DFT results

DFT-PBEsol run on NiPdGeSi in Pm, #6, (001) plane strained biaxially by +1.5% finished: cell volume per atom = 14.1 Å³ per atom
DFT-PBE run on TiO2 in P21/c, on the lattice of ZrO2 finished: average nearest-neighbor distance = 1.831 angstrom, mean bond length between the Ti site and its 7 nearest neighbours = 2.222 angstrom
DFT-PBEsol run on Mn₂La₂I in P-6m2, #187, [1-100], [0001] shear strain component = +3% finished: average nearest-neighbor distance = 2.782 angstrom, shortest I–X distance (X in the first shell) = 3.362 angstrom, longest I–X distance (X = first-shell neighbor) = 3.476 angstrom
WC run on HfZr2C3 in P-3m1, on the lattice of HfTa2C3 finished: density of electronic states g(E) within roughly 0.2 eV on either side of the Fermi level = 0.139 states/eV per atom
PET-OMat-S (machine-learned potential) run on V₂Nb₄C₃N₃ in P3m1, #156, (11-20) plane strained biaxially by +3% finished: elastic strain energy = 21.21 meV/atom, average in-plane stress (tensile positive) = 9.715 GPa
MACE-MPA-0 (machine-learned potential) run on ordered In₀.₅GaAl₀.₅O₃ in R3, #146, uniaxial strain ∥ [1-100]: +3% finished: elastic strain energy = 6.500 meV/atom, tension-positive uniaxial stress = 6.555 GPa
HSE06@PBE run on Li₂NaF₃ in I4/mmm, #139, uniaxial strain ∥ [001]: -1% finished: calculated energy band gap = 9.52 eV
MACE-MPA-0 (machine-learned potential) run on Pd₃NiGe₄ in Pm, #6 finished: cell volume per atom = 15.8 Å³ per atom